Simulation summary

Within r2SCAN+rVV10, MnMoSe4 (space group Cm) is found to have a volume of 21 Å3/atom. Within r2SCAN+rVV10 with HSE06 band edges, S_W in WMoS4 (space group Amm2) is found to have a (0/−) CTL above the VBM of 0.71 eV, a (0/−) CTL below the CBM of 0.82 eV, a (−/2−) CTL above the VBM of 1.30 eV and a (−/2−) CTL below the CBM of 0.23 eV. a Ca4YS5(101) slab (space group I4/mmm) (S-terminated, with Ca, S, Ca, S and Y beneath and, on the other side, Ca-terminated, with S, Ca, S and Y beneath) was studied in r²SCAN, where its average surface energy equals 1.10 J/m2 and its isotropic part of the mean tensile surface stress equals 0.5 N/m. a Cs3Au2Br11(001) slab (space group P21/c) (Br-terminated, with Br and AuBr beneath, from the bulk band edges) was studied in HSE, where its electron affinity equals 5.0 eV.